olivine LiScGeO₄ by r²SCAN => mean Bader effective charge Q_B of Li 0.91 e, mean Bader effective charge Q_B of Sc 2.16 e, mean Bader effective charge Q_B of Ge 2.41 e, mean Bader effective charge Q_B of O -1.37 e
Ti₂Rh₃Sn in P3̄m1 by r²SCAN => mean Bader effective charge Q_B of Ti 1.51 e, mean Bader effective charge Q_B of Rh -1.10 e, mean Bader effective charge Q_B of Sn 0.29 e
HoIr₂Si₂ in P4/nmm by r²SCAN => mean Bader effective charge Q_B of Ho 1.75 e, mean Bader effective charge Q_B of Ir -2.05 e, mean Bader effective charge Q_B of Si 1.18 e
CaNi12 in I4/mmm by r²SCAN => mean Bader effective charge Q_B of Ca 1.36 e, mean Bader effective charge Q_B of Ni -0.11 e
Zr₅TiCo₆ in C2/m by r²SCAN => mean Bader effective charge Q_B of Zr 1.37 e, mean Bader effective charge Q_B of Ti 1.30 e, mean Bader effective charge Q_B of Co -1.35 e
Tl₃CeBr₇ in Cm by r²SCAN+rVV10 => mean Bader effective charge Q_B of Tl 0.71 e, mean Bader effective charge Q_B of Ce 2.05 e, mean Bader effective charge Q_B of Br -0.60 e
Cs₅Mn₂S₆ in C2/c by r²SCAN+rVV10 => mean Bader effective charge Q_B of Cs 0.80 e, mean Bader effective charge Q_B of Mn 1.21 e, mean Bader effective charge Q_B of S -1.07 e
MgFe₂Pt₉ in P4/mmm by r²SCAN => mean Bader effective charge Q_B of Mg 1.66 e, mean Bader effective charge Q_B of Fe 1.05 e, mean Bader effective charge Q_B of Pt -0.42 e
CoTeSe2 in C2/m by r²SCAN => mean Bader effective charge Q_B of Co 0.59 e, mean Bader effective charge Q_B of Te 0.22 e, mean Bader effective charge Q_B of Se -0.41 e
Sc₈In in I4/mmm by r²SCAN => mean Bader effective charge Q_B of In -2.38 e
C₁₇H₁₉NO₂ in P2₁ by r²SCAN+rVV10 => mean Bader effective charge Q_B of C 0.16 e, mean Bader effective charge Q_B of H 0.05 e, mean Bader effective charge Q_B of O -1.20 e, mean Bader effective charge Q_B of N -1.36 e
ordered SrGa₁.₅Al₂.₅ in P4̄m2 by r²SCAN => mean Bader effective charge Q_B of Sr 1.35 e, mean Bader effective charge Q_B of Ga -1.03 e, mean Bader effective charge Q_B of Al 0.08 e
Au₂P₂S₆ in C2/m by r²SCAN+rVV10 => mean Bader effective charge Q_B of Au 0.35 e, mean Bader effective charge Q_B of P 1.46 e, mean Bader effective charge Q_B of S -0.60 e
MgGa₅ in P6̄2m by r²SCAN => mean Bader effective charge Q_B of Mg 1.54 e, mean Bader effective charge Q_B of Ga -0.31 e
Pd₂PtSe₆ in C2/m by r²SCAN+rVV10 => mean Bader effective charge Q_B of Pd 0.32 e, mean Bader effective charge Q_B of Pt 0.18 e, mean Bader effective charge Q_B of Se -0.14 e
KYbSe₂ (potassium ytterbium diselenide) in R3̄m by r²SCAN+rVV10 => mean Bader effective charge Q_B of K 0.79 e, mean Bader effective charge Q_B of Yb 1.78 e, mean Bader effective charge Q_B of Se -1.29 e
NaBS₂ (sodium metathioborate) in R3̄c by r²SCAN => mean Bader effective charge Q_B of Na 0.88 e, mean Bader effective charge Q_B of B 1.78 e, mean Bader effective charge Q_B of S -1.33 e
Cs2Zn3Te4 in Ibam by r²SCAN+rVV10 => mean Bader effective charge Q_B of Cs 0.78 e, mean Bader effective charge Q_B of Zn 0.60 e, mean Bader effective charge Q_B of Te -0.84 e
Fe(CO₃)(O₂) in P1 by r²SCAN+U+rVV10 => mean Bader effective charge Q_B of Fe 1.91 e, mean Bader effective charge Q_B of C 2.38 e, mean Bader effective charge Q_B of O -0.86 e
TaW₃ in Cm by r²SCAN => mean Bader effective charge Q_B of Ta 0.69 e, mean Bader effective charge Q_B of W -0.23 e
Co₂(OH)₃Cl (cobalt hydroxychloride) in C2/m by r²SCAN+U => mean Bader effective charge Q_B of Co 1.40 e, mean Bader effective charge Q_B of O -1.28 e, mean Bader effective charge Q_B of H 0.58 e, mean Bader effective charge Q_B of Cl -0.72 e
Y₃PtTe in P2₁/m by r²SCAN+rVV10 => mean Bader effective charge Q_B of Y 1.37 e, mean Bader effective charge Q_B of Pt -2.54 e, mean Bader effective charge Q_B of Te -1.57 e
Fe (iron) in Cmcm by r²SCAN => mean Bader effective charge Q_B of Fe 0.00 e
Nb₃AuZn in P2₁3 by r²SCAN => mean Bader effective charge Q_B of Nb 0.55 e, mean Bader effective charge Q_B of Au -1.49 e, mean Bader effective charge Q_B of Zn -0.16 e